Calculations on the (1 0 0) facet of orthorhombic V₄NiGa (space group Cmmm, No. 65) (3.9 Å thick layer) with DFT (r2SCAN) yield a work function Φ of 4.41 eV. Calculations on the (100) surface of MgPd8 (space group I4/mmm) (4.1 Å film) with DFT (r2SCAN) yield a work function Φ of 4.46 eV. Calculations on a two-dimensional (2D) nanosheet of monoclinic WReS₃Se (space group Cm, No. 8) (1-layer slab) with DFT (r2SCAN) (remark: doubtful) yield a work function Φ of 4.10 eV. Calculations on the (11-20) surface of PtAu2 (space group P-3m1) (4.3 Å film) with GAM yield a work function Φ of 4.90 eV. With HSE12, we obtain for the (110) surface of MnNi2Al3 (space group P4/mmm) (7.9 Å film) a work function Φ of 4.77 eV. With HISS, we obtain for the (0 1 0) facet of orthorhombic La₅FeAg₂ (space group Pbam, No. 55) (12.2 Å thick layer) a work function Φ of 3.08 eV. With hybrid DFT (HSE06), we obtain for the (1 1 0) facet of tetragonal V₄MoPt₅ (space group P4/mmm, No. 123) (3.8 Å thick layer) a work function Φ of 4.76 eV. Calculations on the (11-20) surface of SrNiSi2 (space group R3m) (5.8 Å film) with HSE03 yield a work function Φ of 3.36 eV. With DFT-PBEsol, we obtain for the (1 0 1) facet of tetragonal TiRu₃Al₂ (space group P4/mmm, No. 123) (11.4 Å thick layer) a work function Φ of 4.27 eV. Calculations on the (010) surface of Nb3Mo2Ru (space group Cmmm) (20.2 Å film) with GAM yield a work function Φ of 4.20 eV. With vdW-DF3-opt2, we obtain for the (1 0 0) facet of tetragonal La₂Sc₂BiSb (space group I4mm, No. 107) (9.0 Å thick layer) a work function Φ of 3.50 eV. With DFT (r2SCAN), we obtain for the (101̄0) facet of hexagonal LaRuZn (space group P6̄2m, No. 189) (12.0 Å thick layer) a work function Φ of 2.80 eV. Calculations on the (1 0 0) facet of B19 TiAu martensite (4.6 Å thick layer) with hybrid DFT (HSE06) yield a work function Φ of 4.26 eV. With r2SCAN+SOC, we obtain for the (001) surface of TaVSi (space group Pnma) (7.8 Å film) a work function Φ of 4.44 eV. With HISS, we obtain for the (1 0 0) facet of tetragonal RhNiP (space group P4/nmm, No. 129) (8.7 Å thick layer) a work function Φ of 5.15 eV. With hybrid DFT (HSE06), we obtain for the (1 0 0) facet of tetragonal W₃Si₄ (space group I4/mmm, No. 139) (6.3 Å thick layer) a work function Φ of 4.51 eV. With DFT (r2SCAN), we obtain for the (1 1 0) facet of tetragonal Co₄Ga₃Ge (space group P4/mmm, No. 123) (6.0 Å thick layer) (remark: doubtful) a work function Φ of 4.73 eV. With DFT-PBEsol, we obtain for a (010)-oriented slab of TiNiCu₂ (ca. 8 Å thick, in the ordered crystal's own setting) a work function Φ of 4.20 eV. Calculations on a (100)-oriented slab of Ca₂Au₂Zn (ca. 11 Å thick, in the ordered crystal's own setting) with DFT (LDA) yield a work function Φ of 3.04 eV. With DFT-PBEsol, we obtain for the (1 0 0) facet of monoclinic Sc₂Au₂Zn₃ (space group C2/m, No. 12) (13.2 Å thick layer) a work function Φ of 3.75 eV. With DFT (r2SCAN), we obtain for the (1 1 0) facet of tetragonal MoMn₂Ga (space group P4/mmm, No. 123) (6.3 Å thick layer) (remark: doubtful) a work function Φ of 4.41 eV. With DFT-PBEsol, we obtain for the (1 0 0) facet of monoclinic CoGe₂ (space group C2/m, No. 12) (3.6 Å thick layer) a work function Φ of 4.10 eV. With r2SCAN+SOC, we obtain for the (0001) facet of hexagonal VRu₃ (space group P6₃/mmc, No. 194) (4.2 Å thick layer) a work function Φ of 4.70 eV. Calculations on the (110) surface of W5As4 (space group I4/m) (6.8 Å film) with rev-vdW-DF2 yield a work function Φ of 4.26 eV.